Calculated properties

Compound & Space group & Case & Functional & Remark & Result \\
\hline
cubic perovskite BaZrO3(110) surface & - & half a plane of O termination above BaZrO & DFT (r2SCAN) & - & surface energy 1.35 J/m² \\
PdPtTe4 & P2/m & - & r2SCAN+rVV10 & - & d_NN(Pt–Te) 2.69 Å; d_NN(Pd–Te) 2.70 Å \\
zinc-blende SiGe & F-43m & Sb on Si's site next to Sb on Si's site, an ordered alloy & hybrid DFT (HSE06) & shallow levels aren't counted & sole stable charge state q 2 e \\
Be2SeS(110) surface & I-42d & Be2SeS termination above Be2SeS & DFT (r2SCAN) & - & depth of empty surface states below the conduction band minimum 0.24 eV; mean in-plane tensile surface stress 0.5 N/m \\
Pb2B2O5 & P1 & Ni_Pb center, at (0.75, 0.49, 0.17), Wyckoff 1a & hybrid DFT (HSE06) & further charges may be stable & transition level ε(2+/0) measured from the VBM 0.12 eV; transition level ε(2+/0) measured down from the CBM 3.64 eV; transition level ε(0/-) measured from the VBM 3.24 eV; transition level ε(0/-) measured down from the CBM 0.53 eV \\
NaCl-type InTe(111) surface & - & half a plane of In termination above Te & r2SCAN+rVV10 & - & outward displacement of the outermost In atoms relative to the slab centre -0.04 Å \\
m-HfO2 & - & (Ti_Hf + Si_Hf) complex & PBE0 & Si_Hf–Ti_Hf(-4) may not be converged; some electrons of Si_Hf(-2) may be the host's own & association energy (energy released on pairing) for Si_Hf[2-] + Ti_Hf[2-] -> (Si_Hf-Ti_Hf)[4-] -0.36 eV \\
Ag2CdSnSe2S2(113) surface & Fmm2 & Ag termination above S and, on the other side, Se termination above Sn & r2SCAN+rVV10 & - & avg. surface energy γ_s 0.51 J/m²; mean direction-averaged surface stress (tensile positive) 0.4 N/m \\